Simulation summary

1. Mg₂HgSe₂ in P3c1, no. 158: r2SCAN+rVV10 magnetic moment 0.00 μB per atom
2. Ta₂WAu₂ in I4/mmm, no. 139: optB86b-vdW magnetic moment 0.00 μB per atom